Simulation summary

crystal & symmetry & case & functional & remark & result \\
\hline
α-cristobalite SiO$_2$(101) surface with 4.9 single silanol groups per nm² & - & band of the bend of OH bonded to Hf (mixed with the bend of OH bonded to Hf and Si; one mode per cell) at the reacting site after the step Hf-O-H* + Hf(NMe2)4 → Hf-O-Hf(NMe2)3* + HNMe2 (earlier: HfCl4 binds at O-H and loses Cl as HCl, then H2O replaces the grafted group's Cl with OH, releasing HCl (three times)), cell area 1.6 nm² & r2SCAN+rVV10 & the product may have lower forms; less sure, as it couples to atoms that were held & participation of the named motion in the band 54 % \\
near-interfacial O_i defect in an a-Al$_2$O$_3$/a-In$_3$GaZn$_2$O$_8$ stack & - & in a-Al$_2$O$_3$ 2.2 Å from interface 1, nearest neighbours 1 Al + 1 In + 1 O when q = +2, 2 Al + 1 In when q = -2 & HISS & one site in one model; the same calculation in HSE06 missed its lab check & E(+1/0) − E$_V$, with E$_V$ of amorphous In$_3$GaZn$_2$O$_8$ 1.62 eV \\
zero-bias junction of w-Al$_{0.67}$Sc$_{0.33}$N(0001) with Ti-terminated TiN(111) on both sides & - & 8 cation planes thick, ordered alloy with zigzag chains of the rarer cation, rock-salt TiN strained to fit the film, abrupt single-domain model, with W in place of the metal of the electrode's first plane at its top interface, polarized toward the top interface, planes counted from the interface that the polarization points away from & r2SCAN+rVV10 & not checked against measurements; the electrode is strained by up to 5.6%; an electrode reconstructed & cation–anion polar displacement along the film normal in cation plane 1 0.63 Å; cation–anion polar displacement along the film normal in cation plane 2 0.52 Å; cation–anion polar displacement along the film normal in cation plane 3 0.52 Å; cation–anion polar displacement along the film normal in cation plane 4 0.53 Å; cation–anion polar displacement along the film normal in cation plane 5 0.53 Å; cation–anion polar displacement along the film normal in cation plane 6 0.53 Å \\
O vacancy with 2 N in place of 2 O beside it near the interface of Al2O3 on Al0.25Ga0.75N(0001) & - & a-Al$_2$O$_3$/Al$_{0.25}$Ga$_{0.75}$N(0001) Ga-face, interface 1, 0.8 Å into the a-Al$_2$O$_3$ & HSE06 hybrid DFT & one site in one model; a nearby site is lower; a lower state of another sort isn't counted; a lower structure may be missing; not checked against measurements & reaction energy for passivation exchanging atoms with gas-phase N$_2$ and O$_2$, Fermi level at mid-gap of Al$_{0.25}$Ga$_{0.75}$N, exothermic negative 7.39 eV \\
gas-phase protolysis ScCp2Cl + HCOOH → Sc(HCOO)Cp2 + HCl & - & - & PBE0-D3(BJ)//ωB97X-D3(BJ) & the same calculation in ωB97M-V missed its lab check on transition metals' reaction enthalpies & heat of reaction ΔH at 298 K -22.6 kJ mol⁻¹ \\
alpha-Al$_2$O$_3$ & - & $\mathrm{Ir_{i}}$ center, charge 0, spin 1/2, about C1 symmetry, nucleus: O with 3 Al at 1.81 to 1.98 Å and 1 Ir at 2.05 Å, 2.05 Å from the atom with the most spin & r2SCAN on HSE06 geometries & this charge is never the stable one; in a test radical the isotropic part was over 25% off the all-electron value & ¹⁷O Fermi contact term -31.3 MHz; ¹⁷O anisotropic hfi parameter (A∥ − a)/2 -10.8 MHz \\
Si(110) surface with each topmost Si atom bonded to one H atom & - & etch step (*Si)(*SiH)Si(OH)2 + H2O(g) + NH3(g) → (*SiH)Si(OH)3 + *SiH + NH3(g) (H2O breaking the Si-Si back bond, with NH3 as the proton's relay; once the site has reacted with 1 H2O), 1.25 nm² surface cell & HSE06-D3(BJ)//r2SCAN+rVV10 with a ωB97M-V cluster correction & not checked against measurements & simultaneous adsorption energy of both reactant molecules (below zero when bound) -0.90 eV; reaction energy from separated reactants to separated products -1.60 eV; adsorbed product complex energy with respect to the isolated reactants -1.71 eV; desorption energy E$_{des}$ of the volatile product 0.11 eV \\
fluorite CeO2 & - & Cu-on-Ce substitution & HSE06 hybrid DFT & a lower state may be missing; this method missed its lab check on levels & zero-phonon line for electron capture in charge state -1 1.86 eV; Franck-Condon shift d$_{FC}$ for capture of an electron by a center of charge -1 1.12 eV; average vibrational quantum for electron capture by a centre of charge -1 69 meV; lower bound on the Huang–Rhys factor S for electron capture in charge state -1 16.1; classical NMP barrier (e⁻ capture, initial charge state -1) 0.12 eV; peak emission energy E$_{em}$ for electron capture at charge -1 (if radiative) 0.74 eV \\
a-In–Ga–Zn–O with cation ratio In:Ga:Zn = 1:2:1 & - & O atom (bonded to 1 In and 2 Ga at 1.85 to 2.16 Å), pristine, quenched model 7 & HSE06 on r2SCAN geometries & such values missed their lab check; a learned potential made the glass & nuclear quadrupole coupling constant C_Q of ¹⁷O 5.97 MHz \\
oxidation of the Si-Ge bond in the SiGe cluster model Si(GeH$_3$)(OH)F-GeH$_3$ by aqueous peracetic acid & - & with 3 more explicit water molecules and 1 mol dm⁻³ etchant, oxidation in more than one step, not the most favourable route found & PBE0-D3(BJ)/SMD//B3LYP-D4 & this method missed its lab check; ωB97M-V's barriers for Ge and SiGe are far above those from measured etch rates & ΔG‡(25 °C, largest rise from reactants or any earlier minimum) 59.4 kJ mol⁻¹ \\
the reaction CH2CH(CH2)O* → CH2CHCH2* + O* on Pt(111) & - & - & RPBE//rev-vdW-DF2 & - & activation energy (E$_a$) relative to the adsorbed reactant state 1.31 eV \\
a-InGaZnO$_4$ (6.9 OH/nm²) & - & band of the bend of OH bonded to In and Zn (mixed with the Ga-O stretch of O bonded to Ga and Si; the lower in wavenumber of 2 such; one mode per cell) at the reacting site after the step O-H* + O-SiH2(NEt2)* → (O)2SiH2* + HNEt2 (earlier: SiH2(NEt2)2 binds at O-H and loses NEt2 as HNEt2), cell area 1.2 nm² & DFT (PBEsol) & not checked against measurements; one small patch, and a learned potential made the glass; the product may have lower forms; less sure, as it couples to atoms that were held; rough, from few k-points & integrated IR absorption intensity per cell, summed over both in-plane polarisations 110 km/mol \\
S$_2$W & - & S recoil, 2H, atom with 3 W neighbours, 168-atom supercell, 0 K, lattice constants from r2SCAN+rVV10, PKA direction ≈3° from [11$\bar{2}$0], 47° from the direction to a bonded neighbour, path passing 0.2 Å from the S atom 3.2 Å along it, one MD run with a 24.8 eV PKA & r2SCAN molecular dynamics & - & PKA displacement at t = 39.26 fs 2.70 Å; PKA displacement at t = 58.48 fs 3.29 Å; PKA displacement at t = 89.48 fs 3.46 Å; PKA displacement at t = 131.27 fs 3.17 Å; PKA displacement at t = 198.7 fs 3.50 Å; PKA displacement at t = 294.83 fs 2.66 Å \\
alpha-Bi$_2$Se$_3$ & - & $\mathrm{H_{Se}}$ center, 6c Wyckoff site, 3 Bi neighbors, mean distance 2.85 Å & HSE06 hybrid DFT & - & nearest-neighbor H-Bi distance (charge state +1) 1.90 Å; H displacement from the ideal lattice site, charge state +1 0.95 Å \\
hydroxylated m-HfO$_2$(001) with 7.6 bridging OH/nm² & - & band of the O-H stretch of OH bonded to two Hf (one mode per cell) at the reacting site before the step O-H* + O-MoO2Cl* → (O)2MoO2* + HCl (earlier: MoO2Cl2 binds at O-H and loses Cl as HCl), cell area 1.1 nm² & r2SCAN+rVV10 & - & average interatomic distance in the bonds that stretch 0.960 Å; Cartesian spring constant between the bonded atoms along the internuclear axis 50.6 eV/Å² \\
monoclinic O$_2$Zr & P2$_1$/c, no. 14 & ($\mathrm{Ga_{Zr}}$ + $\mathrm{Al_{Zr}}$) complex, charge 0, atom: O with 1 O at 1.50 Å and 1 Al at 1.86 Å, 1.9 Å from the defect & r2SCAN ΔSCF & such values missed their lab check & O 1s binding energy shift with respect to the corresponding site in the pristine bulk 2.08 eV; O 1s XPS chemical shift vs. the mean of all oxygen sites in the defect-free crystal 1.86 eV; O 1s BE shift due to initial-state effects, relative to the same lattice site in the pristine bulk 1.73 eV; final-state contribution to the O 1s core-level shift relative to the same site in the perfect crystal 0.35 eV \\
clean Ir(111) surface & - & band of the antisymmetric C-H stretch of CH3 bonded to Pt (4 modes per cell) at the reacting site after the step Pt(MeCp)Me3 → Pt(MeCp)Me2* + Me*, cell area 1.0 nm² & r2SCAN+rVV10 & such values missed their lab check in r2SCAN+rVV10; other bonds also changed, which the equation doesn't show; the product may have lower forms & lowest harmonic frequency in the band 3095 cm⁻¹; ω$_{harm}$ (highest mode of the band) 3118 cm⁻¹ \\
nitrided 4H-SiC/SiO$_2$ stack with (0001) and (000-1) interfaces & - & O vacancy (charge +1; spin moment 1 μB; 2.0 Å into the amorphous SiO2 from the interface at the Si face (0001) of 4H-SiC; nearest its centre are O at 1.6 Å, Si at 1.9 Å and C at 2.2 Å) in a stack & PBEsol on HSE06 geometries & atoms' shifts narrowly missed their lab check; one small model of the interface; atoms move off their sites; the carrier is trapped on other atoms nearby & defect-induced C 1s BE shift in the initial-state approximation (one atom, 3.4 Å from the defect center) 0.34 eV; defect-induced Si 2p core-level binding energy shift (initial-state approximation, single atom at 3.6 Å from the defect centre, lower-valued of 2 groups there) 0.29 eV; initial-state Si 2p core-level shift (CLS) in binding energy due to the defect for a single atom at 3.6 Å from its centre (higher in value of 2 inequivalent sites there) 0.54 eV; defect-induced C 1s BE shift in the initial-state approximation (one atom, 3.8 Å from the defect center) 0.70 eV \\
a 4-atom Zn cluster on β-Si3N4(10-10) with 4.5 NH2 and 4.5 NH per nm² & - & unreacted with the surface & r2SCAN+rVV10 & this method missed its lab check; may include a change of the surface itself & flat-lying to heaped or upright conversion energy -0.66 eV \\
decomposition of surface-bound CH$_3$CH$_2$I to surface-bound CH$_2$CH$_2$I and H on Mo(110) with 3.6 coadsorbed PF$_3$ per nm² & - & surface cell area 1.12 nm² & harmonic transition-state theory on RPBE//rev-vdW-DF2 & any barrier to entering the layer is left out; the saddle is mainly another motion than the bond's breaking; further bonds break past the saddle & log10(reaction probability per collision from the gas) at 300 °C, site blocking by the layer ignored -3.1 \\
Zr(NEtMe)4 adsorbed on hydroxylated β-Ga2O3(010), with 5.8 terminal OH and 5.8 bridging OH per nm² & - & coverage 0.49 per nm², reacted: ZrC12H34N4 (with H2 from the surface, on O) & HSE06-D3//r2SCAN+rVV10 & not checked against measurements; other products may be lower & energy change on reactive adsorption of the gas-phase molecule (negative if exothermic) -2.65 eV \\
gas-phase oxidative addition Ir(hfac)(CO) + CH$_4$ → IrH(hfac)(CH$_3$)(CO) & - & hfac: hexafluoroacetylacetonate & transition-state theory with Eckart tunneling on ωB97M-V//ωB97X-D3(BJ) & this method missed its lab check on rates; in ωB97M-V at 300 °C it's limited by collisions, so only an upper bound; overstated, as the saddle lies below the reactants; may be far slower at low pressure & log10 of the bimolecular rate constant in cm³/(molecule·s) at 100 °C (high-pressure limit) -9.3; log10 of the bimolecular rate constant in cm³/(molecule·s) at 200 °C (high-pressure limit) -9.2; log10 of the bimolecular rate constant in cm³/(molecule·s) at 300 °C (high-pressure limit) -9.2; log10 of the bimolecular rate constant in cm³/(molecule·s) at 400 °C (high-pressure limit) -9.1 \\
amorphous ternary oxide containing gallium and zinc in a mole ratio of 1 to 2 & - & Zn atom (bonded to 4 O; 3.44 Å from the defect) at an O vacancy with one H 3.9 Å away (charge -1; as H on metal; the missing O was bonded to 1 Ga and 3 Zn; the metals nearest to the vacant site are Zn at 1.5 Å, Zn at 1.6 Å, Zn at 1.8 Å, Zn at 2.0 Å and Zn at 3.3 Å) & r2SCAN meta-GGA & not checked against measurements; a learned potential made the glass; metals trap two of the electrons, and in HSE06 such forms are almost never as stable as charge +1; without the cell's charged background, about 0.2 eV higher per unit of positive charge; with the core hole its sign may differ & Zn 1s XPS binding energy shift (initial-state approximation) referenced to the mean of all Zn sites in the defect-free film -0.64 eV; change in the atom's initial-state Zn 1s binding energy on introducing the defect -0.24 eV \\
C-type O$_3$Y$_2$ & - & ($\mathrm{Hf_{Y}}$ + $\mathrm{Ge_{Y}}$) complex, charge -1, spin 1/2, on the Y site with 6 O at a mean 2.28 Å and the Y site with 6 O at a mean 2.28 Å, about C1 symmetry, nucleus: O with 1 Ge at 1.95 Å and 3 Y at 2.26 to 2.37 Å, 1.95 Å from the atom with the most spin & HSE06 hybrid DFT & - & integrated p spin density inside the atomic PAW sphere 0.027 electrons \\